First-principles data

Within r²SCAN+rVV10, C$_{9}$H$_{14}$O$_{2}$ (P2$_{1}$) is found to have a volume per atom of 7.9 Å³ per atom.